DFT results

compound, symmetry, system, method, remark, calculated band gap [eV]
tantalum osmium antimonide (TaOsSb), F-43m, "(110) facet, 6.5 Å slab", HSE06, -, 0.00
NbPt2Pd6, C2/m, "(001) surface, 11.8 Å film", HISS, -, 0.00
intermetallic Hf5Ru4In(110) slab, P4/mmm, 6.7 Å slab, r2SCAN, -, 0.00
ZrCuGa, F-43m, "(110) surface, 12.5 Å film", LDA, -, 0.00
gallium aluminum arsenide (GaAl2As3), Cmc21, "(100) facet, 12.0 Å slab", HSEsol, -, 1.95
Ga2AlAsS3, Cm, -, LC-ωPBE, -, 7.14
barium gold nitride (Ba2AuN), R-3m, "(11-20) facet, 14.0 Å slab", HSE12s+SOC, -, 1.01
strontium silver vanadium telluride (SrAgVTe3), P21/m, "(001) facet, 9.4 Å slab", HISS, doubtful, 1.02